Within r²SCAN+D3(BJ), orthorhombic CuInAl [Ima2, #46] (remark: doubtful: it includes the strain energy of another functional's geometry) is found to have a mixing enthalpy with respect to I4/mcm Al₂Cu and I4/mcm In₂Cu of 79.09 meV per atom.